First-principles data

When Co2V2Y (I4/mmm) is calculated with DFT-r2SCAN, the bulk modulus is 147 GPa.
We ran DFT-r2SCAN on Ti8Rh7Al15 (Imm2) and found that its bulk modulus is 159 GPa.
We ran r2SCAN+U on VAl2MgO6 (P1) and found that its bulk modulus is 217 GPa.
We ran DFT-r2SCAN on Sr3Mg7Pt4 (C2/m) and found that its bulk modulus is 57 GPa.
When Ni3TiSb2(PO4)6 (R3) is calculated with r2SCAN+U, the bulk modulus is 101 GPa.
We ran r2SCAN+rVV10 on YLa2As2 (P4/mbm) and found that its bulk modulus is 70 GPa.
When BaScB2O6 (R-3) is calculated with DFT-r2SCAN, the bulk modulus is 85 GPa.
When C14 Ru2Gd is calculated with DFT-r2SCAN, the bulk modulus is 161 GPa.
We ran DFT-r2SCAN on BaNbO(IO3)5 (Cc) and found that its bulk modulus is 32 GPa.
We ran r2SCAN+rVV10 on BaRbSb (P6_3/mmc) and found that its bulk modulus is 25 GPa.
We ran r2SCAN+rVV10 on C7H5LaO7S (P-1) and found that its bulk modulus is 43 GPa.
When Na3NpO4(OH)2·2H2O (P21/c) is calculated with DFT-r2SCAN, the bulk modulus is 36 GPa.
We ran DFT-r2SCAN on V2MoCr (R-3m) and found that its bulk modulus is 148 GPa.
We ran DFT-r2SCAN on Ni4Ca3Si2 (C2/m) and found that its bulk modulus is 79 GPa.
We ran r2SCAN+rVV10 on BiAsS3 (Pnma) and found that its bulk modulus is 28 GPa.
When Sr2CuAgN (P4/mmm) is calculated with DFT-r2SCAN, the bulk modulus is 59 GPa.